First-principles data

According to r2SCAN, a random substitutional alloy of ZrIr0.5Mn0.5Ge (Pnma) has a mixing energy of 9.3 meV/atom, an interaction parameter of 0.112 eV per shared site, a net spin moment of 0.00 μB/atom, a density of 9.43 g/cm³ and a volume above Vegard's law of -0.3 %.

According to r2SCAN+rVV10 on a learned potential's paths, Sr migration by the interstitial mechanism in Sr5Sn2As6 (Pbam) (charge: 2, path: the easiest) has a migration barrier of 0.83 eV.

According to r2SCAN with HSE06 band edges, the F(S) defect in trigonal Ca3SeS2 (P-3m1) (growth conditions giving the lowest defect formation energy) has a formation energy with Fermi level at valence band top (charge +1) of -1.74 eV and a formation energy with Fermi level at valence band top (charge 0) of 1.32 eV.

According to HSE06, the tetragonal V5Cs2O13 (110) surface (I4mm) (top layer O, then O, a half layer of Cs, V and 2 O, from the bulk band edges) has an electron affinity of 4.11 eV.

According to r2SCAN, migration of the Pt(Ir)–V(Ir) pair in fcc iridium has a migration barrier (in all three dimensions) of 2.69 eV, a top of the highest hop in which the guest moves of 2.03 eV, an activation energy of diffusion of 4.12 eV, a vacancy formation energy of 1.58 eV and a solute-vacancy binding energy (positive if they attract) of 0.16 eV.

At the r2SCAN level, the hexagonal Bi2Ti6As (0001) surface (P-62m) (top layer Ti3As, then Ti3Bi2) shows a work function of 2.77 eV.

According to PBE0, the (La(Hf) + H(i)) complex in zircon-type hafnium(IV) silicate has a binding energy (positive if they attract) (La_Hf(+1) + H_i(+1) → La_Hf–H_i(+2)) of 0.14 eV, a binding energy (positive if they attract) (La_Hf(0) + H_i(+1) → La_Hf–H_i(+1)) of 0.27 eV, a binding energy (positive if they attract) (La_Hf(-1) + H_i(+1) → La_Hf–H_i(0)) of 0.51 eV and a binding energy (positive if they attract) (La_Hf(-1) + H_i(-1) → La_Hf–H_i(-2)) of -0.06 eV.

At the r2SCAN+rVV10 level, the (100) surface of AuRuTe4 (P2/m) (ending in Te over Te and AuRu) shows a surface energy of 0.57 J/m².

At the DD-RSH-CAM level, Sm on Pd's site in PdGeO4 (C2/m) (remark: 4f levels left out) shows a transition level above valence band (0/-1) of 1.73 eV and a transition level below conduction band (0/-1) of 2.35 eV.

At the r2SCAN level, the (001) surface of CaMgGe2O6 (C2/c) (ending in O over O, O and Ge, from the bulk band edges) shows an electron affinity of 2.42 eV.

At the r2SCAN with HSE06 band edges level, the H(i) defect in monoclinic WBaTeO5F2 (P2_1/c) (growth conditions giving the lowest defect formation energy) shows a formation energy with Fermi level at valence band top (charge +1) of -1.96 eV, a formation energy with Fermi level at valence band top (charge 0) of 1.61 eV and a formation energy with Fermi level at valence band top (charge -1) of 5.44 eV.

At the r2SCAN+rVV10 with HSE06 band edges level, the V(Sb) defect in triclinic Rb2Sb2Se3S (P1) (1a site (0.73, 0.26, 0.47), most favorable growth conditions for the defect) shows a formation energy with Fermi level at valence band top (charge +1) of 0.25 eV, a formation energy with Fermi level at valence band top (charge -1) of 2.28 eV and a formation energy with Fermi level at valence band top (charge -3) of 4.62 eV.